Ba2PdGaAl6 [#166] was studied in r2SCAN meta-GGA, where its atomic volume equals 23.7 Å³ per atom.
AgMgBr3 [#162] was studied in r2SCAN+rVV10 shifted to the HSE06 gap, where its ordinary refractive index at 589 nm equals 2.02 and its refractive index along the c axis at 589 nm equals 1.95.
Within r2SCAN meta-GGA, NbNiCu [#187] is found to have an optical reflectivity R at 450 nm of 65 %, an optical reflectivity R at 550 nm of 60 %, an optical reflectivity R at 633 nm of 54 % and an optical reflectivity R at 650 nm of 54 %.
Within r2SCAN meta-GGA, Pd3Au2Zn [#65] (remark: metallic, and in good metals electrons carry most of the heat) is found to have a Pugh ratio (K/G) of 3.89, a longitudinal speed of sound of 3.97 km s⁻¹, a speed of sound (transverse waves) of 1.74 km s⁻¹, a Debye sound velocity v_D of 1.96 km s⁻¹, a Θ_D of 234 K and a minimum phonon thermal conductivity of 0.66 W m⁻¹ K⁻¹.
Within r2SCAN meta-GGA, Fr4Pa3O10 [#139] is found to have a L* of 37, an a* of 1, a color parameter b* of -5 and a C* (CIELAB color) of 5.
Within r2SCAN meta-GGA, K2Ca2OsO6 [#12] is found to have a conduction-band density-of-states effective mass of 17 m₀, a conduction-band effective DOS at 300 K of 1.7e+21 cm^-3, an energy of the next same-spin conduction band above the lowest conduction band of 0.51 eV, an effective mass (holes) of 6.7 m₀, a hole DOS mass m_dh of 7.3 m₀ and a N_v at 300 K of 5e+20 cm^-3.
LaRh6Si3Sb [#187] was studied in r2SCAN meta-GGA, where its atomic volume equals 15.8 Å³ per atom.
Sr2Ca2SbAsO [#107] was studied in r2SCAN+rVV10, where its shear modulus G equals 39.0 GPa, its modulus of elasticity equals 94.1 GPa, its Poisson's ratio ν equals 0.21, its D_calc equals 4.29 g/cm^3, its B equals 53.4 GPa and its universal anisotropy factor A_U equals 0.17.